DFT results

[SevenNet-l3i5 (machine-learned potential)] NbW2Cu2Al4 in #12: bulk modulus K = 176 GPa
[DFT-r2SCAN] CsNaHgTe2 in I-4m2, (100) surface, 9.5 Å film: ionization potential = 4.3 eV